Calculated properties

When the reaction [C2F3O2]* + MoCl5 → Cl* + [C2F3O2]MoCl4 at a full inhibitor layer of CF3COOH (bound by CF3COOH + OH* → C2O2F3* + H2O; 3.4 per nm²) on a-SiO2 with a surface OH coverage of 4.1 per nm² (1.45 nm² cell, gas at 10 Pa) is calculated with transition-state theory on rev-vdW-DF2//r²SCAN+rVV10 (remark: not checked against measurements; one patch of a glass that a learned potential made; the slab has a lower form; with estimated vibrations), the Arrhenius activation energy of the reaction from the adsorbed state (400 °C) is 1.82 eV, the log10 of the rate constant of the reaction from the adsorbed state in s⁻¹ (400 °C) is -0.4, the log10 of the reverse rate constant in s⁻¹ (400 °C) is 4.1 and the log10 of the reaction probability per collision (400 °C) is -14.8.
We ran transition-state theory on optB88-vdW//r²SCAN+rVV10 on the reaction Hf(OtBu)4 → C16H35HfO4* + H* (by C-H scission; Hf(OtBu)4 = tetrakis(tert-butoxo)hafnium) at a full inhibitor layer of butylphosphonic acid (bound by BuPO3H2 → PC4H10O3* + ½ H2; 5.7 per nm²), less one molecule per cell, on bare (0001) face of ruthenium (1.57 nm² cell, gas at 10 Pa) (remark: not checked against measurements; from a constrained structure, not a true saddle; the reference layer relaxed to a lower form; with estimated vibrations) and found that its Arrhenius activation energy of the reaction from the adsorbed state (250 °C) is 3.89 eV, its log10 of the rate constant of the reaction from the adsorbed state in s⁻¹ (250 °C) is -26.2 and its log10 of the reaction probability per collision (250 °C) is -36.5.
We ran transition-state theory on r²SCAN+rVV10 on the reaction C3H9Si* + H2 → C3H10Si + H* at a full inhibitor layer of chlorotrimethylsilane (bound by SiMe3Cl → SiC3H9* + Cl*; 2.0 per nm²) on bare Mo(110) (1.54 nm² cell, gas at 10 Pa) (remark: this method missed its lab check on layers' densities and losses; a barrierless path may exist; the products lie above the transition state; the saddle covers only an earlier part of the step) and found that its Arrhenius activation energy of the reaction from the adsorbed state (250 °C) is 0.17 eV, its log10 of the prefactor of the reaction from the adsorbed state in s⁻¹ (250 °C) is 11.3, its log10 of the rate constant of the reaction from the adsorbed state in s⁻¹ (250 °C) is 9.7 and its log10 of the reaction probability per collision (250 °C) is -3.5.
We ran transition-state theory on rev-vdW-DF2//r²SCAN+rVV10 on the reaction Hf(NMe2)4 → Hf(NMe2)3* + NMe2* (Hf(NMe2)4 = tetrakis(dimethylamido)hafnium) at a full inhibitor layer of 1-octanethiol (bound by OctSH → C8H17S* + ½ H2; 6.1 per nm²) on bare (111) face of copper (1.48 nm² cell, gas at 10 Pa) (remark: not checked against measurements; a structure isn't fully relaxed; a surface atom is drawn up, over an unknown barrier; from a constrained structure, not a true saddle; its electronic state is in doubt; with estimated vibrations) and found that its Arrhenius activation energy of the reaction from the adsorbed state (250 °C) is 3.85 eV, its log10 of the rate constant of the reaction from the adsorbed state in s⁻¹ (250 °C) is -27.2 and its log10 of the reaction probability per collision (250 °C) is -43.0.
When the reaction [C6H6N]* + MoCl5 → Cl* + [C6H6N]MoCl4 at a full inhibitor layer of aniline (bound by aniline + OH* → C6H6N* + H2O; 4.5 per nm²) on amorphous Al2O3 with 7.2 OH per nm² (1.11 nm² cell, gas at 10 Pa) is calculated with transition-state theory on r²SCAN+rVV10 (remark: not checked against measurements; a higher saddle may lie on the way; from a constrained structure, not a true saddle; one patch of a glass that a learned potential made; the constraint may raise the top; the slab has a lower form; with estimated vibrations), the Arrhenius activation energy of the reaction from the adsorbed state (400 °C) is 2.37 eV, the log10 of the prefactor of the reaction from the adsorbed state in s⁻¹ (400 °C) is 10.3, the log10 of the rate constant of the reaction from the adsorbed state in s⁻¹ (400 °C) is -7.4 and the log10 of the reaction probability per collision (400 °C) is -20.2.
We ran transition-state theory on rev-vdW-DF2//r²SCAN+rVV10 on the reaction [C2H3O2]* + Mo(MeCp)(CO)2(NO) → [C2H3O2]Mo(MeCp)(CO)(NO)* + CO (Mo(MeCp)(CO)2(NO) = dicarbonyl(methylcyclopentadienyl)(nitrosyl)molybdenum) at a full inhibitor layer of acetic acid (bound by AcOH → C2H3O2* + ½ H2; 7.4 per nm²) on bare (110) face of tungsten (1.48 nm² cell, gas at 10 Pa) (remark: not checked against measurements; an unconfirmed saddle; with estimated vibrations) and found that its Arrhenius activation energy of the reaction from the adsorbed state (250 °C) is 1.72 eV, its log10 of the rate constant of the reaction from the adsorbed state in s⁻¹ (250 °C) is -7.7, its log10 of the reverse rate constant in s⁻¹ (250 °C) is 8.5 and its log10 of the reaction probability per collision (250 °C) is -22.6.
When the reaction BuSH → SBu* + H* (by S-H scission, on the surface's metal atoms; BuSH = butanethiol) on clean (100)-oriented TiN surface (1.16 nm² cell, gas at 10 Pa) is calculated with transition-state theory on optB88-vdW//r²SCAN+rVV10 (remark: r2SCAN+rVV10 missed its lab check on sticking probabilities; a structure isn't fully relaxed), the Arrhenius activation energy of the reaction from the adsorbed state (250 °C) is 0.59 eV, the log10 of the rate constant of the reaction from the adsorbed state in s⁻¹ (250 °C) is 7.7, the log10 of the reverse rate constant in s⁻¹ (250 °C) is 5.1 and the log10 of the reaction probability per collision (250 °C) is -0.6.
When the reaction N-H* + MoCl5 → N-MoCl4* + HCl at a full inhibitor layer of CF3COOH (bound by CF3COOH + NH2* → C2O2F3* + NH3; 3.4 per nm²), less one molecule per cell, on a-Si3N4 with 4.3 NH2/nm² and 4.3 NH/nm² (1.16 nm² cell, gas at 10 Pa) is calculated with transition-state theory on optB88-vdW//r²SCAN+rVV10 (remark: not checked against measurements; its edge-sharing tetrahedra may be unusually reactive; one patch of a glass that a learned potential made; the slab has a lower form; with estimated vibrations), the Arrhenius activation energy of the reaction from the adsorbed state (400 °C) is 1.28 eV, the log10 of the rate constant of the reaction from the adsorbed state in s⁻¹ (400 °C) is 3.6, the log10 of the reverse rate constant in s⁻¹ (400 °C) is 12.2 and the log10 of the reaction probability per collision (400 °C) is -5.5.
When the reaction O-H* + HfCl4 → O-HfCl3* + HCl at a full inhibitor layer of methanesulfonic acid (bound by MeSO3H + OH* → CH3SO3* + H2O; 4.2 per nm²), less one molecule per cell, on amorphous HfO2 with 6.7 OH per nm² (1.19 nm² cell, gas at 10 Pa) is calculated with transition-state theory on optB88-vdW//r²SCAN+rVV10 (remark: not checked against measurements; one patch of a glass that a learned potential made; the reference layer relaxed to a lower form; with estimated vibrations), the Arrhenius activation energy of the reaction from the adsorbed state (250 °C) is 0.69 eV, the log10 of the rate constant of the reaction from the adsorbed state in s⁻¹ (250 °C) is 6.4 and the log10 of the reaction probability per collision (250 °C) is -0.2.
When the reaction Ru(EtCp)* + H2 → RuH(EtCp)* + H* (with that H on an atom that held the fragment) on amorphous TiO2 with 4.1 OH per nm², carrying the product of O-H* + Ru(EtCp)2 → O-Ru(EtCp)* + EtCpH (1.46 nm² cell, gas at 10 Pa) is calculated with transition-state theory on r²SCAN+rVV10 (remark: not checked against measurements; includes a rearrangement of the surface; one patch of a glass that a learned potential made; the adsorbed molecule has a nearly broken bond), the Arrhenius activation energy of the reaction from the adsorbed state (250 °C) is 0.60 eV, the log10 of the prefactor of the reaction from the adsorbed state in s⁻¹ (250 °C) is 13.0, the log10 of the rate constant of the reaction from the adsorbed state in s⁻¹ (250 °C) is 7.3 and the log10 of the forward rate per site in s⁻¹, ignoring the reverse reaction (250 °C) is -0.7.